First-principles data

1T-NbSe2 (space group P-3m1); optB88-vdW; near-Fermi-level density of states (DOS, window half-width ≈ 0.4 eV): 0.564 states/eV per atom